According to r²SCAN+rVV10, LaAu2Bi (P63/mmc) has a quadrupole coupling size (Au) of 122 MHz and a highest NQR line (Au) of 61.0 MHz.